Simulation summary

BaSrZrSnO6 [I-4] | DFT-LDA (remark: doubtful: it includes the strain energy of another functional's geometry) | ΔE_mix vs. I4/m Sr2ZrSnO6 and I4/m Ba2ZrSnO6 10.51 meV per atom